First-principles data

orthorhombic Y6Ni2In in #71; DFT (r2SCAN) (remark: metallic, and in good metals electrons carry most of the heat); Pugh ratio (K/G) 2.28; vl 4.14 km/s; shear wave velocity 2.18 km/s; vm 2.43 km/s; Debye temperature θD 246 K; κ_min 0.54 W/(m·K)